Relaxed structures from a DFT study of a Si dangling bond (backed by two Si and one Ge) near the interface of HfO2/SiO2 on Si0.75Ge0.25(001) strained to Si

They can include metastable forms and reference structures, such as a clean host or a free molecule. Learned potentials proposed many of the starting structures, and made any amorphous part.

A reaction's end (ClGe22H4Hf33O130Si100, net moment 1 μB), relaxed in HSE06:
290
Lattice="10.8885 0 0 0 10.8885 0 1.0626 -0.3853 38.1647" pbc="T T T"
O 2.84 2.763 0.108
Si 4.045 3.858 0.235
O 8.31 8.139 0.155
Si 9.476 9.269 0.21
Si 1.595 1.744 0.341
Si 1.998 7.067 0.299
Si 4.065 9.396 0.288
Si 7.203 6.986 0.411
Si 7.495 1.802 0.505
Si 9.13 3.567 0.504
Si 0.243 8.14 1.507
Ge 2.826 0.059 1.557
Si 8.514 0.051 1.641
Si 5.672 2.776 1.622
Si 3.068 5.511 1.639
Ge 5.582 8.184 1.636
Ge 8.298 5.391 1.744
Ge 0.061 2.754 1.771
Si 4.292 1.379 2.947
Ge 1.552 4.218 2.994
Si 9.808 6.793 2.964
Si 1.514 9.524 2.977
Ge 7.015 9.618 2.972
Si 6.909 4.094 3.143
Si 4.33 6.807 3.114
Si 9.761 1.293 3.18
Ge 8.399 8.163 4.345
Si 5.609 0.045 4.375
Ge 2.926 2.743 4.355
Si 8.342 2.716 4.425
Si 0.197 5.511 4.434
Si 2.907 8.203 4.368
Si 0.254 -0.043 4.473
Si 5.645 5.477 4.518
Si 6.97 1.373 5.748
Si 1.561 6.859 5.75
Si 1.583 1.373 5.8
Si 4.251 4.111 5.782
Si 9.729 4.1 5.774
Si 7.037 6.836 5.821
Si 9.735 9.524 5.771
Si 4.28 9.552 5.764
Ge 8.349 0.008 7.129
Ge 5.606 2.723 7.137
Si 2.963 0.049 7.157
Si 0.204 2.738 7.151
Ge 2.899 5.489 7.156
Si 8.406 5.478 7.162
Si 5.651 8.201 7.158
Ge 11.063 8.153 7.164
Si 9.73 1.377 8.513
Si 1.535 4.111 8.539
Ge 6.993 4.128 8.53
Si 4.312 6.828 8.537
Ge 1.566 9.574 8.531
Si 4.287 1.376 8.577
Si 9.717 6.804 8.591
Si 7 9.541 8.553
Si 5.684 0.035 9.922
Si 11.027 0.008 9.891
Ge 8.353 2.707 9.936
Si 2.944 2.802 9.885
Si 5.626 5.477 9.932
Si 11.09 5.455 9.937
Ge 2.959 8.185 9.947
Si 8.35 8.187 9.929
Si 1.541 1.406 11.103
Si 4.303 4.122 11.341
Si 9.692 4.127 11.269
Si 1.556 6.813 11.313
Si 6.975 6.836 11.277
Si 9.688 9.548 11.328
Si 4.369 9.573 11.281
Si 6.992 1.351 11.382
Ge 2.943 0.119 12.485
Ge 11.052 2.671 12.517
Si 5.654 2.741 12.745
Si 2.976 5.543 12.686
Ge 8.322 5.481 12.681
Ge 5.671 8.203 12.748
Si 11.082 8.184 12.658
Si 8.334 -0.017 12.77
Si 1.626 9.604 13.845
Ge 1.563 4.077 13.859
Si 9.764 1.328 14.028
Si 4.285 1.336 14.054
Si 9.737 6.854 14.059
Si 6.976 4.104 14.151
Si 4.228 6.912 14.181
Ge 7.053 9.533 14.337
Si 2.635 2.504 15.21
Si 10.911 5.212 15.203
Si 0.532 0.189 15.264
Si 8.71 2.962 15.295
Si 3.232 8.775 15.315
Si 5.034 10.394 15.313
Si 5.84 5.764 15.44
Si 8.257 7.836 15.618
O 1.56 1.379 15.704
O 9.806 4.104 15.755
O 7.06 6.762 15.862
H 0.781 5.813 16.318
O 8.214 2.168 16.636
O 3.05 3.302 16.56
O 11.165 10.267 16.671
O 2.448 8.675 16.788
O 5.136 5.419 16.872
O 8.898 8.071 17.114
Si 1.255 9.398 17.645
O 6.467 3.493 17.953
Si 7.879 2.71 18.122
Si 2.588 3.384 18.104
O 1.075 3.994 18.231
Si 5.337 4.602 18.244
O 10.068 5.932 18.161
Si 9.795 7.514 18.355
O 11.218 8.28 18.355
O 9.219 3.508 18.6
O 2.684 1.915 18.737
O 3.831 4.225 18.757
Si 10.505 4.502 18.801
O 1.941 10.296 18.8
Cl 4.761 8.333 19.01
O 7.497 1.534 19.13
H 4.012 7.315 19.263
O 5.988 5.468 19.442
Si 2.065 0.77 19.674
O 9.027 7.755 19.785
O 0.573 1.297 20.054
O 6.711 10.127 20.152
Si 7.56 0.59 20.428
O 10.704 4.712 20.375
O 9.148 0.288 20.624
O 2.927 0.568 21.015
Si 6.374 5.143 20.982
Si 10.415 1.048 21.232
O 7.815 4.505 21.286
Si 9.172 7.983 21.387
Hf 5.955 8.788 21.381
O 5.254 4.129 21.599
O 6.332 6.627 21.654
O 7.083 1.26 21.806
O 3.257 5.766 21.831
O 10.32 8.945 21.809
Hf 9.712 4.464 22.004
O 10.054 2.419 22.088
O 9.297 6.567 22.223
O 4.159 8.223 22.167
O 7.801 8.528 22.164
O 2.821 3.148 22.327
O 1.556 7.704 22.311
Si 3.867 4.357 22.361
O 11.072 0.28 22.497
Si 3.002 7.172 22.581
O 5.399 10.264 22.706
Hf 3.12 1.022 22.939
O 11.278 4.82 23.318
Hf 0.688 9.231 23.303
Hf 7.549 6.623 23.477
O 2.579 9.957 23.453
Hf 6.558 0.841 23.67
O 4.869 1.932 23.727
O 1.584 1.817 23.904
O 3.825 4.587 24.013
O 6.459 4.991 23.992
Hf 10.432 1.535 24.127
O 8.847 4.852 24.105
O 8.404 1.967 24.177
O 3.319 7.171 24.243
O 5.87 7.575 24.244
Hf 4.453 9.171 24.264
Hf 1.83 3.825 24.351
O 11.45 7.816 24.826
Hf 10.408 6.026 24.899
O 8.706 7.421 24.941
O 10.632 10.594 24.894
O 6.217 10.137 25.033
O 3.706 0.327 25.227
Hf 7.493 3.591 25.178
Hf 5.032 5.894 25.17
O 10.991 3.059 25.426
O 1.354 5.472 25.638
O 6.556 1.661 25.677
Hf 4.522 2.175 25.865
O 2.702 3.003 26.066
O 5.576 3.989 26.1
Hf 2.147 7.303 26.179
O 3.696 8.766 26.173
O 6.687 6.247 26.507
O 3.743 6.009 26.685
O 8.599 9.749 26.678
O 9.763 5.982 26.772
Hf 6.816 -0.259 26.898
Hf 8.286 7.563 26.943
O 1.447 0.758 27.015
O 1.27 9.105 27.036
Hf 10.518 10.41 26.952
O 7.974 3.734 27.076
Hf 3.012 10.455 27.063
O 9.921 1.438 27.2
Hf 0.93 2.697 27.328
O 4.682 0.884 27.508
O 6.489 8.814 27.719
Hf 6.502 4.899 28.07
O 1.937 6.89 28.24
O 9.966 7.917 28.181
O 7.25 1.12 28.334
O 10.374 3.896 28.365
Hf 8.863 2.476 28.538
O 2.229 3.773 28.491
O 4.898 3.666 28.641
Hf 3.371 5.454 28.664
O 8.015 6.156 28.719
Hf 9.945 5.841 28.91
O 5.21 6.383 29.017
O 2.765 9.703 29.03
O 10.612 10.312 29.031
Hf 0.823 8.494 29.137
Hf 5.585 1.858 29.362
O 0.914 1.851 29.522
O 7.29 3.441 29.572
Hf 5.76 8.324 29.551
O 5.394 10.473 29.815
O 3.721 1.492 30.061
O 11.053 6.921 30.276
O 9.257 1.849 30.429
Hf 2.348 2.953 30.369
O 2.886 5.088 30.547
O 7.373 8.211 30.534
Hf 10.884 0.468 30.743
Hf 3.596 10.35 30.682
O 9.536 4.626 30.919
O 0.899 9.341 31.044
O 4.405 8.468 31.057
O 5.848 2.473 31.407
Hf 7.921 3.219 31.559
O 1.939 0.829 31.765
O 1.057 3.666 31.831
Si 10.577 4.475 32.133
Si 7.709 8.394 32.1
O 3.504 3.368 32.228
O 7.068 4.902 32.246
Hf 11.156 7.845 32.3
O 9.875 0.078 32.44
O 2.392 7.194 32.423
O 9.167 7.83 32.358
O 7.462 9.935 32.491
Hf 2.51 5.168 32.622
Si 4.824 2.578 32.675
O 7.812 1.688 32.799
O 11.236 5.792 32.777
O 6.503 7.571 32.911
O 3.207 9.822 32.862
O 4.245 1.101 33.046
Si 8.409 0.23 33.091
O 4.729 5.935 33.107
Hf 4.052 7.936 33.119
Si 2.738 0.456 33.152
O 9.769 3.566 33.242
Si 6.376 5.923 33.251
O 5.425 3.291 34.013
O 11.184 8.695 34.095
O 1.916 0.768 34.469
O 2.437 5.186 34.584
O 8.264 0.049 34.715
O 7.187 5.83 34.663
Si 9.98 3.413 34.899
O 3.419 7.595 34.978
O 11.506 2.865 35.243
O 8.794 2.48 35.433
O 9.625 4.888 35.441
O 9.263 7.443 35.411
O 3.483 2.512 35.499
Si 5.107 2.769 35.539
Si 10.757 8.118 35.528
Si 1.952 1.936 35.599
Si 8.485 6.042 35.625
Si 2.443 6.436 35.601
Si 7.804 1.22 35.722
O 6.193 1.546 35.669
O 11.827 6.967 35.89
O 5.439 3.759 36.794
O 10.809 9.189 36.78
O 1.864 1.241 37.058
O 2.848 5.866 37.073
O 7.865 5.979 37.123
O 8.11 0.764 37.231
H 5.779 9.586 37.248
H 10.686 3.615 37.35
O 4.008 7.922 37.984

A reaction's end (ClGe22H4Hf33O130Si100, net moment 1 μB), relaxed in HSE06:
290
Lattice="10.8885 0 0 0 10.8885 0 1.0626 -0.3853 38.1647" pbc="T T T"
O 2.848 2.754 0.155
Si 4.053 3.849 0.231
O 8.318 8.129 0.194
Si 9.485 9.258 0.196
Si 1.599 1.736 0.34
Si 2.004 7.05 0.274
Si 4.077 9.386 0.279
Si 7.21 6.972 0.402
Si 7.502 1.789 0.483
Si 9.14 3.554 0.494
Si 0.254 8.127 1.498
Ge 2.833 0.044 1.559
Si 8.521 0.042 1.635
Si 5.685 2.765 1.62
Si 3.069 5.5 1.637
Ge 5.589 8.172 1.64
Ge 8.304 5.372 1.746
Ge 0.06 2.74 1.782
Si 4.303 1.363 2.935
Si 9.818 6.777 2.947
Ge 1.559 4.204 2.987
Si 1.52 9.505 2.971
Ge 7.023 9.607 2.962
Si 6.916 4.077 3.143
Si 4.332 6.792 3.108
Si 9.763 1.274 3.181
Ge 8.406 8.144 4.343
Si 5.614 0.028 4.378
Ge 2.933 2.724 4.356
Si 8.345 2.698 4.431
Si 0.196 5.491 4.436
Si 2.911 8.185 4.37
Si 5.647 5.46 4.515
Si 0.26 10.825 4.471
Si 6.976 1.35 5.748
Si 1.566 6.835 5.744
Si 1.589 1.352 5.793
Si 4.258 4.09 5.777
Si 9.734 4.078 5.773
Si 7.043 6.816 5.813
Si 4.286 9.532 5.76
Si 9.742 9.5 5.765
Ge 8.354 -0.02 7.136
Ge 5.61 2.7 7.144
Si 2.967 0.026 7.156
Si 0.21 2.715 7.152
Ge 2.901 5.461 7.161
Si 8.409 5.455 7.162
Ge 11.066 8.126 7.168
Si 5.657 8.178 7.157
Si 9.737 1.351 8.508
Si 1.54 4.081 8.541
Ge 6.999 4.104 8.527
Si 4.32 6.801 8.527
Ge 1.571 9.549 8.523
Si 4.29 1.349 8.576
Si 9.72 6.775 8.589
Si 7.005 9.511 8.554
Si 5.687 0.007 9.924
Si 11.032 -0.021 9.897
Ge 8.357 2.676 9.944
Si 2.948 2.772 9.893
Si 5.629 5.45 9.938
Si 11.091 5.423 9.942
Ge 2.96 8.153 9.944
Si 8.354 8.154 9.935
Si 1.549 1.37 11.105
Si 4.311 4.091 11.342
Si 9.695 4.093 11.272
Si 1.56 6.781 11.307
Si 6.982 6.799 11.279
Si 4.373 9.534 11.268
Si 9.691 9.516 11.326
Si 6.995 1.32 11.383
Ge 2.948 0.077 12.497
Ge 11.053 2.627 12.533
Ge 8.317 5.433 12.708
Si 2.98 5.512 12.684
Si 11.084 8.147 12.655
Ge 5.674 8.162 12.745
Si 8.333 -0.056 12.77
Si 5.663 2.714 12.753
Ge 1.561 4.052 13.849
Si 1.632 9.554 13.843
Si 4.279 1.315 14.045
Si 9.764 1.277 14.033
Si 9.74 6.82 14.054
Si 6.975 4.057 14.184
Si 4.232 6.875 14.176
Ge 7.041 9.494 14.321
Si 2.629 2.485 15.218
Si 10.915 5.179 15.214
Si 0.539 0.138 15.274
Si 8.717 2.9 15.331
Si 3.238 8.732 15.324
Si 5.038 10.376 15.338
Si 5.834 5.733 15.469
Si 8.262 7.807 15.616
O 1.556 1.347 15.662
O 9.817 4.058 15.725
O 7.074 6.724 15.824
H 0.8 5.781 16.314
O 3.018 3.294 16.55
O 8.26 2.091 16.662
O 11.194 10.222 16.671
O 2.481 8.663 16.789
O 5.111 5.431 16.881
O 8.923 8.063 17.078
Cl 5.322 0.007 17.297
Si 1.285 9.361 17.672
O 6.465 3.479 17.779
Si 7.855 2.704 18.125
Si 2.569 3.367 18.114
O 10.056 5.908 18.101
O 1.062 3.996 18.214
Si 5.342 4.562 18.234
Si 9.805 7.487 18.336
O 11.239 8.227 18.323
O 9.2 3.513 18.564
O 2.611 1.887 18.709
O 3.847 4.157 18.741
Si 10.488 4.497 18.797
O 1.935 10.27 18.82
O 7.423 1.624 19.206
O 6.071 5.311 19.441
H 5.476 7.919 19.435
Si 2.011 0.76 19.688
O 9.031 7.739 19.74
O 11.387 1.251 20.021
O 6.586 10.225 20.234
O 10.679 4.726 20.359
Si 7.483 0.641 20.495
O 9.072 0.307 20.63
O 2.854 0.608 21.031
Si 6.384 5.047 21.004
Hf 5.9 8.583 21.077
Si 10.358 1.042 21.229
O 7.823 4.418 21.315
Si 9.152 7.976 21.351
O 5.236 4.074 21.622
O 6.319 6.533 21.65
O 3.328 5.83 21.827
O 10.299 8.934 21.779
O 7.062 1.331 21.874
Hf 9.71 4.47 22.019
O 7.737 8.48 22.035
O 10.05 2.43 22.073
O 9.285 6.563 22.191
O 4.218 8.329 22.159
O 1.609 7.786 22.255
O 2.805 3.201 22.355
Si 3.867 4.399 22.386
O 11.001 0.276 22.497
Si 3.049 7.245 22.548
O 4.995 -0.217 22.834
Hf 3.207 1.018 22.948
O 11.282 4.839 23.317
Hf 0.673 9.251 23.284
Hf 7.535 6.677 23.455
O 2.521 10.005 23.534
Hf 6.449 0.937 23.706
O 1.581 1.82 23.915
O 4.849 2.158 23.863
O 3.8 4.669 24.029
O 6.46 5.04 23.998
Hf 10.435 1.557 24.117
O 8.848 4.888 24.101
O 8.408 2.044 24.211
O 3.33 7.241 24.212
O 5.877 7.619 24.245
Hf 4.466 9.256 24.241
Hf 1.836 3.822 24.334
O 11.447 7.833 24.797
Hf 10.415 6.041 24.892
O 8.711 7.453 24.93
O 10.613 10.62 24.902
O 6.282 10.154 24.965
Hf 7.504 3.638 25.173
Hf 5.034 5.955 25.158
O 3.746 0.397 25.285
O 10.981 3.1 25.428
O 1.357 5.509 25.635
O 6.552 1.683 25.736
Hf 4.52 2.261 25.943
O 2.683 3.051 26.088
O 5.591 4.061 26.126
Hf 2.15 7.344 26.142
O 3.695 8.812 26.153
O 6.686 6.296 26.521
O 3.743 6.059 26.68
O 8.598 9.768 26.691
O 9.75 6.003 26.767
Hf 6.819 -0.221 26.863
Hf 8.283 7.59 26.924
Hf 10.518 10.439 26.938
O 1.443 0.79 27.031
O 1.263 9.129 27.028
O 7.973 3.757 27.087
Hf 3.019 10.49 27.051
O 9.921 1.466 27.207
Hf 0.914 2.729 27.305
O 4.69 0.89 27.561
O 6.462 8.858 27.712
Hf 6.486 4.915 28.054
O 1.922 6.912 28.227
O 9.963 7.931 28.183
O 7.26 1.109 28.352
O 10.364 3.914 28.377
Hf 8.849 2.494 28.531
O 2.208 3.804 28.499
O 4.886 3.643 28.613
Hf 3.347 5.488 28.638
O 8.008 6.164 28.726
Hf 9.934 5.864 28.889
O 5.193 6.395 29.017
O 2.77 9.703 29.023
O 10.611 10.329 29.035
Hf 0.822 8.513 29.119
Hf 5.582 1.843 29.357
Hf 5.75 8.342 29.532
O 0.914 1.868 29.55
O 7.269 3.442 29.578
O 5.384 10.48 29.857
O 3.714 1.497 30.089
O 11.045 6.942 30.281
O 9.247 1.861 30.436
Hf 2.357 2.973 30.355
O 2.899 5.115 30.546
O 7.36 8.225 30.529
Hf 10.879 0.485 30.734
Hf 3.572 10.352 30.679
O 9.521 4.626 30.944
O 0.921 9.354 31.04
O 4.395 8.465 31.062
O 5.848 2.47 31.425
Hf 7.912 3.22 31.542
O 1.937 0.829 31.791
O 1.064 3.688 31.827
Si 10.578 4.482 32.138
Si 7.702 8.412 32.088
O 3.505 3.386 32.234
O 7.073 4.905 32.26
Hf 11.151 7.854 32.266
O 9.878 0.08 32.445
O 2.386 7.21 32.432
O 9.161 7.857 32.362
O 7.452 9.952 32.49
Hf 2.505 5.183 32.596
Si 4.82 2.591 32.679
O 7.823 1.709 32.828
O 11.228 5.805 32.782
O 6.508 7.584 32.915
O 3.226 9.834 32.888
Si 8.411 0.24 33.082
O 4.239 1.131 33.103
O 4.733 5.945 33.113
Hf 4.058 7.946 33.098
Si 2.742 0.462 33.165
Si 6.378 5.936 33.245
O 9.801 3.565 33.268
O 5.42 3.309 34.025
O 11.193 8.689 34.093
O 1.919 0.766 34.491
O 2.433 5.183 34.577
O 8.269 0.046 34.714
O 7.188 5.84 34.669
Si 9.993 3.414 34.906
O 3.43 7.599 34.987
O 11.514 2.869 35.287
O 9.273 7.439 35.435
O 3.489 2.514 35.546
O 8.814 2.478 35.468
Si 5.111 2.772 35.532
O 9.628 4.882 35.471
Si 10.771 8.11 35.513
Si 1.958 1.937 35.605
Si 8.488 6.04 35.616
Si 2.454 6.437 35.578
Si 7.811 1.221 35.708
O 6.202 1.556 35.684
O 11.844 6.973 35.918
O 5.443 3.754 36.807
O 10.808 9.184 36.781
O 1.866 1.236 37.074
O 2.862 5.852 37.06
O 7.865 5.977 37.126
O 8.105 0.747 37.227
H 5.794 9.578 37.244
H 10.722 3.63 37.363
O 4.021 7.909 37.998
